formula & case & functional & remark & result \\
\hline
an adlayer of CH3O on Ni/Si-terminated NiSi(111) & 1.16 nm² cell & optB88-vdW//rev-vdW-DF2 & not checked against measurements; the surface itself rearranges; may be far too high, as forms that rebuild the surface were set aside & mean formation energy per adsorbate at 11.2 per nm², referenced to CH₄(g), H₂O(g) and H₂(g) 0.50 eV \\
layer of adsorbed CH₃O on Si-terminated hexagonal MoSi₂(101̄1) & in-plane cell area 1.07 nm² & optB88-vdW//rev-vdW-DF2 & not checked against measurements; the surface itself rearranges; at best metastable in rev-vdW-DF2 & mean formation energy per adsorbate at 9.4 per nm², referenced to CH₄(g), H₂O(g) and H₂(g) 0.03 eV \\
F-covered Ir(111) surface (atomic F adlayer) & in-plane cell area 1.03 nm² & optB88-vdW//rev-vdW-DF2 & - & ΔEf per adsorbate at 1.0 nm^-2 vs. F₂(g), mean -2.50 eV; ΔEf per adsorbate at 3.9 nm^-2 vs. F₂(g), mean -2.49 eV; ΔEf per adsorbate at 5.8 nm^-2 vs. F₂(g), mean -2.47 eV; ΔEf per adsorbate at 7.8 nm^-2 vs. F₂(g), mean -2.47 eV; ΔEf per adsorbate at 9.7 nm^-2 vs. F₂(g), mean -2.45 eV; ΔEf per adsorbate at 11.6 nm^-2 vs. F₂(g), mean -2.44 eV \\
layer of Me-amd* on Ru(101̄5) & 1.35 nm² cell, Me-amd: N,N'-dimethylacetamidinate & r²SCAN+rVV10//rev-vdW-DF2 & not checked against measurements; at best metastable in rev-vdW-DF2; a forced packing, past saturation & mean formation energy per adsorbate at 5.9 per nm², referenced to CH₄(g), NH₃(g) and H₂(g) 5.46 eV \\
(111) facet of Al₃Sc, Al/Sc-terminated, with adsorbed CN & in-plane cell area 1.16 nm² & RPBE//rev-vdW-DF2 & not checked against measurements; the surface itself rearranges & mean formation energy per adsorbate at 0.9 per nm², referenced to CH₄(g), NH₃(g) and H₂(g) 2.73 eV; mean formation energy per adsorbate at 5.2 per nm², referenced to CH₄(g), NH₃(g) and H₂(g) 2.88 eV \\
adlayer of TiCp on Si-terminated C54-TiSi2(111) & in-plane cell area 1.82 nm² & RPBE//rev-vdW-DF2 & not checked against measurements & E_f per adsorbate at 0.6 nm⁻² (average, referenced to Ti(s), CH₄(g) and H₂(g)) 4.34 eV; E_f per adsorbate at 1.1 nm⁻² (average, referenced to Ti(s), CH₄(g) and H₂(g)) 4.37 eV; E_f per adsorbate at 1.7 nm⁻² (average, referenced to Ti(s), CH₄(g) and H₂(g)) 4.40 eV; E_f per adsorbate at 2.2 nm⁻² (average, referenced to Ti(s), CH₄(g) and H₂(g)) 4.44 eV; E_f per adsorbate at 2.8 nm⁻² (average, referenced to Ti(s), CH₄(g) and H₂(g)) 4.78 eV; E_f per adsorbate at 3.3 nm⁻² (average, referenced to Ti(s), CH₄(g) and H₂(g)) 5.13 eV \\
adsorbed CH₂CHCH₂ on the Ni-terminated (100) surface of δ-Ni₂Si (axis setting b < a < c) & in-plane cell area 1.05 nm² & r²SCAN+rVV10//rev-vdW-DF2 & not checked against measurements & average formation energy per adsorbate with respect to CH₄ and H₂ gases, 1.0 adsorbates/nm² 2.17 eV; average formation energy per adsorbate with respect to CH₄ and H₂ gases, 1.9 adsorbates/nm² 2.16 eV; average formation energy per adsorbate with respect to CH₄ and H₂ gases, 2.9 adsorbates/nm² 2.19 eV; average formation energy per adsorbate with respect to CH₄ and H₂ gases, 3.8 adsorbates/nm² 2.31 eV; average formation energy per adsorbate with respect to CH₄ and H₂ gases, 4.8 adsorbates/nm² 2.65 eV; average formation energy per adsorbate with respect to CH₄ and H₂ gases, 5.7 adsorbates/nm² 2.97 eV \\
Cl-covered Mo(321) surface (atomic Cl adlayer) & in-plane cell area 1.11 nm² & RPBE//rev-vdW-DF2 & the surface itself rearranges; a forced packing, past saturation & ΔEf per adsorbate at 14.4 nm^-2 vs. Cl₂(g), mean -1.42 eV \\
an adlayer of tmm on Ru/Si-terminated CsCl-type RuSi(110) & 0.97 nm² cell, tmm: trimethylenemethane & optB88-vdW//rev-vdW-DF2 & not checked against measurements & average formation energy per adsorbate with respect to CH₄ and H₂ gases, 1.0 adsorbates/nm² 3.41 eV; average formation energy per adsorbate with respect to CH₄ and H₂ gases, 2.1 adsorbates/nm² 3.48 eV; average formation energy per adsorbate with respect to CH₄ and H₂ gases, 3.1 adsorbates/nm² 3.65 eV; average formation energy per adsorbate with respect to CH₄ and H₂ gases, 4.1 adsorbates/nm² 4.10 eV; average formation energy per adsorbate with respect to CH₄ and H₂ gases, 5.1 adsorbates/nm² 4.64 eV \\
an adlayer of HCOO on W(110) & 1.14 nm² cell & RPBE//rev-vdW-DF2 & a forced packing, past saturation & mean formation energy per adsorbate at 9.7 per nm², referenced to H₂O(g), CH₄(g) and H₂(g) 1.71 eV; mean formation energy per adsorbate at 10.5 per nm², referenced to H₂O(g), CH₄(g) and H₂(g) 2.01 eV; mean formation energy per adsorbate at 11.4 per nm², referenced to H₂O(g), CH₄(g) and H₂(g) 2.40 eV \\
SiH overlayer on Rh(111) & in-plane cell area 1.01 nm² & rev-vdW-DF2 & - & average formation energy per adsorbate with respect to SiH₄ and H₂ gases, 15.9 adsorbates/nm² -0.91 eV \\
layer of H adatoms on the (110) surface of RuAl with mixed Al-Ru termination & in-plane cell area 1.01 nm² & rev-vdW-DF2 & not checked against measurements & ΔEf per adsorbate at 15.8 nm^-2 vs. H₂(g), mean -0.53 eV; ΔEf per adsorbate at 17.8 nm^-2 vs. H₂(g), mean -0.50 eV; ΔEf per adsorbate at 21.7 nm^-2 vs. H₂(g), mean -0.45 eV; ΔEf per adsorbate at 23.7 nm^-2 vs. H₂(g), mean -0.42 eV \\
N(CH₃)₂* on Al-terminated γ-TiAl(110) & in-plane cell area 1.37 nm² & r²SCAN+rVV10//rev-vdW-DF2 & not checked against measurements; the slab's lower magnetic state isn't used & mean formation energy per adsorbate at 5.1 per nm², referenced to CH₄(g), NH₃(g) and H₂(g) 1.48 eV; mean formation energy per adsorbate at 5.8 per nm², referenced to CH₄(g), NH₃(g) and H₂(g) 1.65 eV \\
(110) facet of CoSi₂, Co/Si-terminated, with adsorbed CH₃C & in-plane cell area 1.21 nm² & rev-vdW-DF2 & not checked against measurements & average formation energy per adsorbate with respect to CH₄ and H₂ gases, 0.8 adsorbates/nm² 1.62 eV; average formation energy per adsorbate with respect to CH₄ and H₂ gases, 3.3 adsorbates/nm² 1.81 eV; average formation energy per adsorbate with respect to CH₄ and H₂ gases, 4.9 adsorbates/nm² 1.87 eV; average formation energy per adsorbate with respect to CH₄ and H₂ gases, 6.6 adsorbates/nm² 1.91 eV \\
an adlayer of atomic Mo on Si-terminated Mo3Si(110) & 1.35 nm² cell & RPBE//rev-vdW-DF2 & not checked against measurements & E_form per adsorbate (mean, 0.7 nm⁻², μ_Mo = bulk Mo) 1.09 eV; E_form per adsorbate (mean, 17.7 nm⁻², μ_Mo = bulk Mo) 0.35 eV \\
TaSi₂(101̄2)-Si surface carrying an atomic F adlayer & in-plane cell area 1.53 nm² & rev-vdW-DF2 & not checked against measurements; the surface itself rearranges; at best metastable in rev-vdW-DF2; lies above a mixture of thinner and denser layers in rev-vdW-DF2 & ΔEf per adsorbate at 13.8 nm^-2 vs. F₂(g), mean -3.84 eV \\
(110) facet of CoAl, Al/Co-terminated, with adsorbed CH & in-plane cell area 0.91 nm² & rev-vdW-DF2 & not checked against measurements & average formation energy per adsorbate with respect to CH₄ and H₂ gases, 1.1 adsorbates/nm² 0.88 eV; average formation energy per adsorbate with respect to CH₄ and H₂ gases, 4.4 adsorbates/nm² 0.88 eV; average formation energy per adsorbate with respect to CH₄ and H₂ gases, 9.9 adsorbates/nm² 1.37 eV \\
an adlayer of OH on Ni(111) & 0.85 nm² cell & optB88-vdW//rev-vdW-DF2 & not checked against measurements; the surface itself rearranges & average formation energy per adsorbate with respect to H₂O and H₂ gases, 11.8 adsorbates/nm² -0.12 eV \\
an adlayer of N(CH3)2 on Al-terminated Al3Ta(110) & 1.4 nm² cell & r²SCAN+rVV10//rev-vdW-DF2 & not checked against measurements & mean formation energy per adsorbate at 5.7 per nm², referenced to CH₄(g), NH₃(g) and H₂(g) 1.52 eV \\
CH₃O/t-WSi₂(112), Si-terminated surface & in-plane cell area 1.24 nm² & optB88-vdW//rev-vdW-DF2 & not checked against measurements; the surface itself rearranges & mean formation energy per adsorbate at 5.6 per nm², referenced to CH₄(g), H₂O(g) and H₂(g) -0.38 eV; mean formation energy per adsorbate at 6.4 per nm², referenced to CH₄(g), H₂O(g) and H₂(g) -0.33 eV; mean formation energy per adsorbate at 7.2 per nm², referenced to CH₄(g), H₂O(g) and H₂(g) -0.24 eV; mean formation energy per adsorbate at 8.0 per nm², referenced to CH₄(g), H₂O(g) and H₂(g) -0.19 eV; mean formation energy per adsorbate at 9.6 per nm², referenced to CH₄(g), H₂O(g) and H₂(g) 0.03 eV \\